Simulation summary

uranium antimonide in Fm-3m, No. 225 by DFT-LDA -> bulk modulus 84 GPa [measured: bulk modulus = 62 GPa (6-coordinated)]
Ba2O6PbW in C2/m, No. 12 by r2SCAN meta-GGA -> bulk modulus 111 GPa
NiO6SSr in P312, No. 149 by MACE-MPA-0+D3(BJ) (machine-learned potential) -> bulk modulus 114 GPa
RbCl in Fm-3m, on the lattice of KCl by r2SCAN meta-GGA -> bulk modulus 34 GPa [measured: unstrained RbCl (Fm-3m): bulk modulus = 15.6 GPa (ultrasonic)]
Ga2MgN4Si in Pmm2, No. 25 by DFT (PBEsol) -> bulk modulus 176 GPa
CCrGaV in P-3m1, No. 164 by DFT (PBEsol) -> bulk modulus 200 GPa
InGa4Al2N7 in R3m by MACE-MPA-0 (machine-learned potential) -> bulk modulus 161 GPa
Li3TaSSe3 in R3m by DFT (PBEsol) -> bulk modulus 10 GPa
K2Pd in P6/mmm, No. 191 by r2SCAN meta-GGA -> bulk modulus 17 GPa
Ge3Si3C4 in R3m by SevenNet-l3i5 (machine-learned potential) -> bulk modulus 119 GPa
CoCu2Ti2 in P-3m1, No. 164 by EAM (force field) -> bulk modulus 110 GPa
FeLu4Zn3 in P4/mmm, No. 123 by PET-OMat-S (machine-learned potential) -> bulk modulus 62 GPa